According to r²SCAN, O on N's site with added H near the interface of Si3N4 on the polar faces of GaN (3.9 Å deep in GaN, interface 1, Ga-face (0001) GaN/Si<sub>3</sub>N<sub>4</sub>) (remark: one site in one model; not checked against measurements) has a hydrogen binding energy relative to the interstitial 4.9 Å inside GaN, with the Fermi level at the valence band maximum of GaN (positive if bound) of -0.84 eV, a dissociation energy to interstitial H 4.9 Å inside the GaN, Fermi level at the middle of the GaN band gap of -0.84 eV and an E<sub>bind</sub>(H) w.r.t. H_i 4.9 Å into GaN, positive if bound, E<sub>F</sub> at CBM(GaN) of 0.84 eV.